Simulation summary

α-Al2O3 in R-3c, Cu_Al, charge 0, spin 1, about C3 symmetry, nucleus: Al with 6 O at 1.86 to 1.97 Å, 2.64 Å from the atom with the most spin by DD-PBE0 on HSE06 geometries (remark: the isotropic part lacks core polarization) => ²⁷Al isotropic hyperfine coupling constant -3.71 MHz, axial hyperfine coupling constant b of ²⁷Al with A∥ = a + 2b 0.71 MHz